Within r2SCAN, lithium iron arsenide (#189) is found to have a formation energy with respect to competing phases of 90 meV/atom and a density of states at the Fermi energy of 0.32 per eV per atom. YNaSe₂ (#12) was studied in r2SCAN, where its formation energy with respect to competing phases equals 44 meV/atom. Within r2SCAN, Ti₅Ca₂O₁₂ (#2) is found to have a formation energy with respect to competing phases of 82 meV/atom. Within r²SCAN+D3, CuNCl (#164) is found to have a formation energy with respect to competing phases of -4 meV/atom.